Calculated properties

CuNb2Te4 (P21/m, no. 11)
functional: r2SCAN+rVV10
surface energy of the lowest termination of the easiest face: 0.33 J/m²
work function of the lowest termination of the easiest face: 5.20 eV